[r²SCAN+rVV10] hexagonal PbNbS2 (space group P63/mmc, hexagonal): energy of formation = -1.1 eV/atom
[perturbation theory (r²SCAN)] monoclinic Bi3Se2S2Cl (space group C2/m, monoclinic): electronic permittivity, as AMSET was given it = 11.2
[LDA] rhombohedral YCuOSe (space group R-3m, rhombohedral): net moment = 0.0 μB/atom
[HSE06] rhombohedral K2Ga2As2O7 (space group R-3m, rhombohedral): theoretical band gap = 5.5 eV
[r²SCAN] tetragonal SrLaIrN2 (space group I4mm, tetragonal): energy of formation = -0.9 eV/atom
[PBEsol] cubic MgPdSn (space group F-43m, cubic): volume = 21 Å³/atom
[HSE06] Y(SeO3)F (space group P21/m): theoretical least direct gap = 5.70 eV, density = 3.88 g/cm³, energy above competing phases = -12 meV/atom
[PBEsol with the coupling to phonons] cubic ThBi (space group Fm-3m, cubic): Sommerfeld coefficient γ = 5.70 mJ/(mol K²)
[r²SCAN] orthorhombic TcAlB (space group Cmcm, orthorhombic): net moment = 0.0 μB/atom
[r²SCAN] ScTc2 (space group Fd-3m): energy of formation = -0.3 eV/atom
[r²SCAN+rVV10] rhombohedral KTl2BiCl6 (space group R-3, rhombohedral): volume = 33 Å³/atom
[r²SCAN] Li5Pt3B (space group P-62m): width of the clear window above the lowest plasmon = 0.17 eV, width of the hyperbolic range of photon energy = 0.18 eV, chroma C* = 12, lightness L* = 76, redness a* = -4, yellowness b* = 11